{"compound": "indium gallium zinc oxide", "space_group": "R3m, No. 160", "system": "Na dopant on a Zn site, ordered cell, defect charge -1, defect density 1e20 cm⁻³, scattering by free carriers not included", "method": "HSE06 (partly with r2SCAN force constants) + T-matrix and Boltzmann transport", "remark": "the same calculation in r2SCAN missed its lab check on dopants that give free carriers; the defect's scattering is probably a little low; the change in the bonds probably reaches beyond the atoms calculated; the real, disordered material conducts heat much less well", "average rate of phonon scattering by defects at 0.5 THz [ns⁻¹]": 0.012, "average rate of phonon scattering by defects at 1 THz [ns⁻¹]": 0.17, "average rate of phonon scattering by defects at 1.5 THz [ns⁻¹]": 0.91, "average rate of phonon scattering by defects at 2 THz [ns⁻¹]": 2.2, "average rate of phonon scattering by defects at 3 THz [ns⁻¹]": 24, "average rate of phonon scattering by defects at 4 THz [ns⁻¹]": 18}
{"compound": "amorphous TiO2 with 4.1 OH per nm²", "system": "reaction O-H* + MoCl5 → O-MoCl4* + HCl at a full inhibitor layer of butylphosphonic acid (bound by BuPO3H2 + OH* → PC4H10O3* + H2O; 3.4 per nm²), less one molecule per cell,, 1.46 nm² cell, gas at 10 Pa", "method": "transition-state theory on optB88-vdW//r2SCAN+rVV10", "remark": "not checked against measurements; from a constrained structure, not a true saddle; one patch of a glass that a learned potential made; the reference layer relaxed to a lower form; with estimated vibrations", "log10 of the rate constant from the adsorbed state in s⁻¹ at 400 °C": -1.1}
{"compound": "magnesium oxide", "system": "Na dopant on a Mg site, lowest formation energy configuration for each q", "method": "hybrid DFT (HSE06)", "remark": "not checked against measurements", "(0/1-) level relative to the valence band maximum [eV]": 0.28, "rate of change with pressure of E_T − E_V for the (0/-1) level [meV/GPa]": -1, "pressure coefficient of the (0/-1) transition level relative to the conduction band, as depth below the CBM [meV/GPa]": 65}
{"compound": "aqueous-phase Si–C scission by HF in the Si(OH)₃-CH₂SiH₃ cluster model of SiC or SiCO", "system": "with 2 extra water molecules treated explicitly, 1 mol L⁻¹ etchant, via a dissociative pathway", "method": "ωB97M-V/SMD//B3LYP-D4", "remark": "this method missed its lab check", "ΔG‡ component at 25 °C from the electronic energy in vacuum [kJ/mol]": 86.7, "ΔΔG‡_solv (continuum model, 25 °C) [kJ/mol]": 23.7, "zero-point energy contribution to the Gibbs free energy of activation at 25 °C [kJ/mol]": 1.3, "thermal enthalpy term in the activation free energy at 25 °C [kJ/mol]": -0.8, "entropy correction (-TΔS) to the Gibbs activation energy at 25 °C [kJ/mol]": 49.4}
{"compound": "Ru(0001) with 1.0 O/nm² on the terrace", "system": "etch step *Ru + *O → RuO(g) (the Ru is an adatom, and takes O from the terrace), lateral cell area of 1.01 nm²", "method": "rev-vdW-DF2//r2SCAN+rVV10", "remark": "not checked against measurements; its electronic state is in doubt; the open-shell product is less sure", "reaction energy to the separated products [eV]": 5.57, "desorption energy of the gaseous reaction product [eV]": 5.39, "E_des (from the most stable adsorbed form found) [eV]": 5.60}
{"compound": "Pd at the Σ11 (113)[1-10] symmetric tilt grain boundary in fcc Cu", "system": "one solute atom per 0.85 nm²", "method": "RPBE", "remark": "the same calculation in r2SCAN missed its lab check", "segregation energy at the preferred site with respect to the substitutional position in bulk Cu (negative = exothermic) [eV]": -0.10}
{"compound": "quartz (silica)", "space_group": "P3₂21, No. 154", "system": "migration of the Fe interstitial, path: the lowest for long-range travel along one line, charge +2", "method": "DFT (r2SCAN)", "remark": "the supercell may bias an open shell's anisotropy; not checked against measurements", "migration barrier at a hydrostatic volumetric strain of -1.5% [eV]": 0.077, "migration barrier at a hydrostatic volumetric strain of +1.5% [eV]": 0.073, "migration energy at -2% biaxial strain in the (001) plane [eV]": 0.066, "migration energy at +2% biaxial strain in the (001) plane [eV]": 0.083, "lowest migration barrier over all orientations with uniaxial stress along [100] giving -1% strain [eV]": 0.096, "lowest migration barrier over all orientations with uniaxial stress along [100] giving +1% strain [eV]": 0.074}
{"compound": "Nb₂B₃", "space_group": "Cmcm, No. 63", "system": "r²SCAN geometry, c < a < b setting", "method": "r2SCAN + spin-orbit coupling + Boltzmann transport with a constant mean free path", "remark": "not checked against measurements", "transverse orbital magnetoresistance Δρ/ρ at Bλ = 100 T nm (averaged over three axes) [%]": 2.1, "transverse orbital magnetoresistance Δρ/ρ at Bλ = 1000 T nm (averaged over three axes) [%]": 51, "longitudinal orbital MR ratio [ρ(B) − ρ(0)]/ρ(0) at Bℓ = 100 T nm, three-axis mean [%]": 0.96, "longitudinal orbital MR ratio [ρ(B) − ρ(0)]/ρ(0) at Bℓ = 1000 T nm, three-axis mean [%]": 18}
{"compound": "gaseous RhI3", "system": "name: rhodium triiodide", "method": "ωB97M-V//ωB97X-D3(BJ)", "remark": "a ground state's spin is unsure", "triplet energy relative to the singlet (without ZPE) [eV]": 0.36}
{"compound": "one N atom replacing O in a W(110)/m-HfO₂(010)/W(110) heterostructure enriched in O by 5.6 atoms/nm²", "system": "distance to the outermost electrode plane 9.0 Å, interface 1, in HfO₂ (monoclinic), coordination 3 Hf, sheet density 9.4×10¹³ cm⁻²", "method": "hybrid DFT (HSE06)", "remark": "one site in one model; the defect moves or rebonds away from this site", "charge state at the electrode Fermi level [e]": -1, "ΔN_Bader of the electrode due to the defect (positive for electrons gained)": -0.42, "shortest bond distance from the N atom, to a neighboring Hf [Å]": 2, "net atomic charge of N from Bader analysis [e]": -1.70}
{"compound": "Cl* on Mo(110)", "system": "chlorine coverage of 1.8 nm⁻², most stable position", "method": "rev-vdW-DF2", "ν_min(Cl) (lowest of 3 modes, fixed host) [cm⁻¹]": 139, "vibrational wavenumber of Cl in the frozen host (intermediate mode of three) [cm⁻¹]": 145, "vibrational wavenumber of Cl in the frozen host (highest of its three modes) [cm⁻¹]": 242}
{"compound": "acetic acid adsorbed on bare α-Al2O3(0001)", "system": "coverage 0.73 per nm², intact", "method": "rev-vdW-DF2//r2SCAN+rVV10", "remark": "at best metastable, as a reacted form is lower in r2SCAN+rVV10", "adsorption energy (negative if bound) [eV]": -1.51}
{"compound": "Rh vacancy on Rh-terminated Pnma Rh2Si(100)", "system": "bulk-terminated, minimum-surface-energy termination", "method": "r2SCAN + transition-state theory with r2SCAN vibrations", "remark": "this method missed its lab check on pure metals' adatoms; a lower path may exist; a lower form of the defect may exist", "log10 of the surface-defect hopping diffusivity in cm²/s at 300 °C, transverse to [010]": -21.4, "log10 of the surface-layer thickness–diffusivity product for mass transport (δD, cm^3 s^-1), 100 °C, across [010], at exact stoichiometry": -43.7, "log10 of the surface-layer thickness–diffusivity product for mass transport (δD, cm^3 s^-1), 300 °C, across [010], at exact stoichiometry": -31.5, "log10 of the surface-layer thickness–diffusivity product for mass transport (δD, cm^3 s^-1), 400 °C, across [010], at exact stoichiometry": -28.1}
{"compound": "one Mg-for-Si substitution 2.5 Å deep in tetragonal MoSi₂(112) with Si termination", "method": "RPBE on rescaled rev-vdW-DF2 geometries", "remark": "the same calculation in rev-vdW-DF2 missed its lab check on pure metals", "E_f(Mg_Si) with respect to solid Mg and Si [eV]": 1.46, "solute segregation energy (zero at the corresponding site 4.4 Å deep, negative where this site is more stable) [eV]": -0.01}
{"compound": "ionization of the monoanion [AsO₂(OH)₂]⁻ to the dianion [AsO₃(OH)]²⁻ and H⁺ in aqueous media", "method": "ωB97M-V/C-PCM//B3LYP-D4 with no outer waters and a literature proton hydration energy", "remark": "the same calculation in ωB97M-V/SMD missed its lab check", "−log₁₀ K_a (T = 25 °C)": 16.5}
{"compound": "gaseous BH2Ph", "system": "name: phenylborane", "method": "PBE0-D3(BJ)//ωB97X-D3(BJ)", "remark": "not checked against measurements", "vertical ionization energy [eV]": 9.39, "adiabatic ionization energy [eV]": 9.06, "vertical electron affinity EA_v [eV]": 0.46, "adiabatic electron affinity EA_ad [eV]": 0.60, "vertical detachment energy (VDE) of the anion [eV]": 0.62}